Simulation summary

compound; space group; case; measured; functional; remark; result
(001) GaTa4Se8 surface; F-43m; film 5.2 angstroms in thickness; -; r2SCAN; doubtful: it includes the strain energy of another functional's geometry; specific surface energy 0.35 J/m^2
FeNiB; Amm2; Cu atom occupying a Ni lattice site (site 2 of 3), 1 in every 8 substituted; -; PBE; -; substitution energy E_sub 0.64 eV
InCu7O4; C2/m; F substituting for O (3-fold site), 1 in 8; -; r2SCAN; -; "length of lattice vector a 6.042 Å; b 5.945 Å; c-axis lattice parameter 9.451 Å; avg. dopant–NN distance (3 neighbors) 2.068 Å; ΔV/V (per-atom volumes) -1.406 %"
(001) NiAl2 surface; Immm; film 12.0 angstroms in thickness; -; MEAM (force field); -; specific surface energy 1.12 J/m^2
GeBi2Sb2Te7; P3m1; Sn atom occupying a Bi lattice site (site 1 of 2), 1 in every 6 substituted; -; rev-vdW-DF2; -; theoretical HOMO-LUMO energy gap ΔEHL 0.000 eV
ordered In0.25Ga0.75Se0.5S0.5; P3m1; -; -; PBE+D3(BJ); -; ΔHf -0.60 eV/atom
ordered KAl0.5In0.5Te2; I-42m; -; -; GW (G₀W₀@PBE); -; theoretical electronic band gap 2.21 eV
α-titanium nitride bromide; -; 2D sheet, thickness of 2 layers; -; RPBE; -; E_vac − E_CBM 5.36 eV
KMo3S3; P63/m; W substituting for Mo, 1 in 12; -; PBEsol; -; substitution energy E_sub 0.47 eV
BN; -; (10-10) film, about 9 Å thick, with In for the outermost B; -; BLYP; -; E_vac − E_CBM 4.10 eV
Ca3ZnCu2O6; P2/m; N atom occupying an O lattice site (site 3 of 4), 4.17% N doping; -; PBE; -; electronic DOS in a window of about ±0.4 eV centered on the Fermi energy 0.212 states/eV per atom
zinc silicon nitride; R3m; C atom occupying a N lattice site (next to 1 Si), -1.2% biaxial strain in the (0001) plane (indexed on the ordered cell), 12.5% C doping; -; PBE+D4; doubtful; "total magnetic moment per cell 0.424 μB; largest on-site spin moment 0.209 μB"
AlFe2Si; Fm-3m; (110) surface, 5.9 Å film; -; PBEsol; doubtful; electron work function 4.89 eV
NbWGeSi3; Pm; -; -; PBEsol; -; "length of lattice vector a 4.644 Å; b 4.603 Å; c-axis lattice parameter 7.999 Å"
B1 scandium nitride; -; -; band gap = 0.9 eV; HSE03; -; "theoretical widest gap in the density of states around EF 0.756 eV; theoretical HOMO-LUMO energy gap ΔEHL 0.756 eV"
antifluorite lithium selenide; Fm-3m; As atom occupying a Se lattice site, 1 in every 16 substituted; -; PBE; -; substitution energy E_sub 3.05 eV
(11-20) Cd3S2Se surface; P3m1; film 4.3 angstroms in thickness; -; PBE; -; E_vac − E_CBM 3.89 eV
(10-10) anti-CdI2-type dititanium oxide surface; -; film 5.2 angstroms in thickness; -; LDA; -; electron work function 3.38 eV
In3AlGa2N6; P31m; -; -; PBE+D3(BJ); doubtful: it includes the strain energy of another functional's geometry; ΔHf -0.31 eV/atom
Fe2Pt3Ni; P2/m; (001) surface, 6.6 Å film; -; WC; doubtful: it includes the strain energy of another functional's geometry; specific surface energy 2.12 J/m^2
W2MoC3; Cm; -; -; r2SCAN; -; electronic DOS in a window of about ±0.4 eV centered on the Fermi energy 0.162 states/eV per atom
WSeTe; P6_3mc; 2D sheet, thickness of 2 layers; -; HSE06; -; theoretical minimum vertical band gap 1.381 eV
In3Ga3S2Se4; Cm; 2D sheet, thickness of 2 layers; -; HSE06@PBE; -; theoretical minimum vertical band gap 1.892 eV
HfTe3; -; neutral Te vacancy (next to 4 Hf) in a sheet, 32-atom cell; -; PBEsol; -; "distance between the outermost atomic planes 6.803 Å; mean outward relaxation of the nearest neighbours around the defect 0.169 Å; maximum host-atom displacement 0.211 Å"
(101) cupric oxide surface; P4_2/mmc; film 10.2 angstroms in thickness; CuO (C2/c): work function = 5.34 eV (photoelectric threshold of semiconductor, surface possibly not fully clean); PBEsol; -; electron work function 5.55 eV
ordered Mo0.5W0.5S2; -; 2D sheet; -; GFN1-xTB (tight binding); -; theoretical electronic band gap 1.69 eV
(001) In2WO6 surface; P4_2/mnm; film 14.5 angstroms in thickness; -; WC; doubtful: it includes the strain energy of another functional's geometry; specific surface energy 1.26 J/m^2
(10-10) V3CN2 surface; P-3m1; film 5.1 angstroms in thickness; -; LDA; -; electronic DOS in a window of about ±0.2 eV centered on the Fermi energy 0.625 states/eV per atom
LuAP; R3c; -; -; PBEsol; -; ΔHf -3.33 eV/atom
(110) Na2PS3 surface; C2/m; film 16.7 angstroms in thickness; -; PBE; doubtful: it includes the strain energy of another functional's geometry; specific surface energy 0.15 J/m^2
(11-20) ordered Cd0.75Hg0.25Se0.25Te0.75 surface; R3m; film 11.3 angstroms in thickness; -; PBE; -; theoretical electronic band gap 1.23 eV
ScTaO4; C2/c; -; -; PBE; -; cell volume per atom 11.3 Å3/atom